Calculated properties

Calculations on the reaction O-In(acac)2* + H2O → O-In(OH)(acac)* + Hacac (co-reactant's ligand exchange; following O-H* + In(acac)3 → O-In(acac)2* + Hacac; the grafted In is bonded to one O and one OH of the surface) on α-cristobalite SiO2(101) with 4.9 single silanols per nm² (1.63 nm² cell) with HSE06-D3(BJ)//r2SCAN+rVV10 (remark: not checked against measurements) yield a reactant adsorption energy (negative if bound) of -0.86 eV, an overall reaction energy ΔE (isolated reactants → isolated products) of 1.35 eV, an E(separated products) − E(separated reactants) at the best site found of 0.88 eV, a pre-desorption reaction energy E$_{rxn}$ (vs. separated reactants) of 0.14 eV and an E$_{des}$ of the gas-phase product of 1.20 eV.